DFT results

## Ra2Pt3O8 (space group C2/m)
r²SCAN results
formation energy per atom: -1.38 eV/atom

## TiNb2Ga4 (space group I4/mmm)
r²SCAN results
interband imaginary permittivity ε″ at 0.5 eV: 66
interband imaginary permittivity ε″ at 0.75 eV: 46
interband imaginary permittivity ε″ at 1 eV: 38
interband imaginary permittivity ε″ at 1.25 eV: 32
interband imaginary permittivity ε″ at 1.5 eV: 25
interband imaginary permittivity ε″ at 2 eV: 23

## Mg2Rh4GaSi (space group P4/mmm)
r²SCAN results
elastic modulus c11: 319 GPa
elastic modulus c12: 126 GPa
elastic modulus c13: 120 GPa
elastic modulus c33: 317 GPa
elastic modulus c44: 94.8 GPa
elastic modulus c66: 104 GPa

## Nb2WSe4S2 (space group R3m)
r2SCAN+rVV10 results
remark: metallic, and in good metals electrons carry most of the heat
bulk-to-shear modulus ratio: 1.72
longitudinal elastic wave velocity (v_l): 3.68 km s⁻¹
transverse speed of sound: 2.11 km s⁻¹
average acoustic velocity: 2.34 km s⁻¹
Debye temperature T_D: 253 K
κ_L,min: 0.58 W/(m K)

## ordered Mg0.25Zn0.75F2 (space group Cm)
r²SCAN results
DOS effective mass m_d* of the conduction band: 0.53 m_0
conduction-band effective DOS at 300 K: 9.6e+18 per cm³
energy offset of the second conduction band from the first: 3.04 eV
hole effective mass m_h*: 4.1 m_0
density of states effective mass of holes: 7.5 m_0
effective density of states for holes at T = 300 K: 5.1e+20 per cm³

## PbMn2Br6 (space group C2/m)
r2SCAN+U+rVV10 results
effective mass of holes at 2° to the c-axis: 0.66 m_0
effective hole mass parallel to b: 2.6 m_0
m_h at 2° to the (100) plane normal: 9.6 m_0

## BaPb2As2 (space group R-3m)
r2SCAN+rVV10 results
density of states at the Fermi level: 0.004 per eV per atom

## Zr4AlGe (space group P4/mcc)
r²SCAN results
volume per atom: 20.5 Å^3/atom

## BaGa2Te4 (space group I422)
r2SCAN+rVV10 results
compression modulus: 27 GPa

## Ca2RhSn8 (space group P4/mmm), 119Sn Mössbauer parameters
r²SCAN results
mean isomer shift δ with respect to CaSnO3 or SnO2: 2.45 mm/s

## C17H12O5 (space group P-1)
r2SCAN+rVV10 results
volume per atom: 9.3 Å^3/atom

## Sr12Au6N (space group R-3)
r²SCAN results
volume per atom: 35.3 Å^3/atom